formula	case	functional	remark	oxygen-17 quadrupolar coupling C_Q [MHz]
a-InGaZnO4 obtained at a quenching rate of 270 K ps⁻¹	O atom (bonded to 1 In and 2 Ga; 3.91 Å from the defect) at interstitial H (charge -1; as H on metal; nearest metals Ga at 1.7 Å, In at 2.0 Å, In at 2.7 Å, Ga at 3.1 Å and Ga at 3.1 Å)	HSE06 on r²SCAN geometries	such values missed their lab check; a learned potential made the glass; usually not the lowest form at this charge	5.91